{"compound": "orthorhombic Hf1 Nb2 Sb1", "space_group": "Cmcm", "system": "Sn-for-Sb substitution, dopant: Sn, 25%", "method": "hybrid DFT (HSE06)", "density of states within about 0.4 eV of the Fermi energy [states/eV per atom]": 0.518}
{"compound": "CsCl-type RuAl", "system": "Li-for-Al substitution, site fraction 1/16", "method": "DFT (r2SCAN)", "density of states within about 0.4 eV of the Fermi energy [states/eV per atom]": 0.794}
{"compound": "tetragonal Ba3 Ni2 O6", "space_group": "I4/mmm", "system": "Pt-for-Ni substitution, site fraction 1/8", "method": "hybrid DFT (HSE06)", "density of states within about 0.4 eV of the Fermi energy [states/eV per atom]": 0.210, "spin polarization near the Fermi level [%]": 53.65, "net spin magnetic moment per cell [Bohr magnetons]": 10, "maximum atom-resolved spin moment [Bohr magnetons]": 1.460}
{"compound": "hexagonal Cr3 Nb4", "space_group": "P6/mmm", "method": "DFT (r2SCAN)", "density of states within about 0.4 eV of the Fermi energy [states/eV per atom]": 0.926}
{"compound": "tetragonal Al1 Ca2 Ge3 Zn4", "space_group": "P-4m2", "system": "neutral vacancy on the Ge sublattice (4-fold site), 40-atom supercell", "method": "hybrid DFT (HSE06)", "density of states within about 0.4 eV of the Fermi energy [states/eV per atom]": 0.180}
{"compound": "cubic Ge1 Ir1 V6", "space_group": "Pm-3", "system": "Zn-for-Ge substitution, site fraction 1/4", "method": "DFT (PBEsol)", "density of states within about 0.4 eV of the Fermi energy [states/eV per atom]": 1.005}
{"compound": "orthorhombic Fe1 Mn1 Ni4 Pt2", "space_group": "Pmm2", "system": "neutral vacancy on the Mn sublattice, 32-atom supercell", "method": "r2SCAN+rVV10", "density of states within about 0.4 eV of the Fermi energy [states/eV per atom]": 0.586, "spin polarization near the Fermi level [%]": -39.88, "net spin magnetic moment per cell [Bohr magnetons]": 38.58, "maximum atom-resolved spin moment [Bohr magnetons]": 3.877}
{"compound": "cubic Cr5 V3", "space_group": "Im-3m", "method": "MN12-L", "density of states within about 0.4 eV of the Fermi energy [states/eV per atom]": 0.742}
{"compound": "monoclinic C3 Hf8 N2", "space_group": "C2/m", "system": "neutral vacancy on the Hf sublattice (next to 2 C and 1 N), 26-atom supercell", "method": "DFT (PBEsol)", "density of states within about 0.4 eV of the Fermi energy [states/eV per atom]": 0.404}
{"compound": "tetragonal Cu4 O3", "space_group": "I41/amd", "system": "N-for-O substitution (site 1 of 2), dopant: N, 16.7%", "method": "OFR2", "density of states within about 0.4 eV of the Fermi energy [states/eV per atom]": 0.398, "net spin magnetic moment per cell [Bohr magnetons]": 0.000, "maximum atom-resolved spin moment [Bohr magnetons]": 0.000}
{"compound": "Co3Pd2Ni3", "space_group": "P3m1", "system": "Fe substituting for Ni (site 2 of 3), 16.7% Fe", "method": "DFT (r2SCAN)", "density of states within about 0.4 eV of the Fermi energy [states/eV per atom]": 0.977, "spin polarization near the Fermi level [%]": -69.83, "net spin magnetic moment per cell [Bohr magnetons]": 19.15, "maximum atom-resolved spin moment [Bohr magnetons]": 3.006}
{"compound": "tetragonal Cu1 O1", "space_group": "I4/m", "system": "Al-for-Cu substitution, site fraction 1/16", "method": "LDA+U", "density of states within about 0.4 eV of the Fermi energy [states/eV per atom]": 0.519}